Q: What does r2SCAN meta-GGA give for Y5HfN6 [C2/m]?
A: The total magnetic moment per atom is 0.0 μB per atom.

Q: What does HSE06+D3 give for AgZnAuSiTe4 [I-4]?
A: The total magnetic moment per atom is 0.0 μB per atom.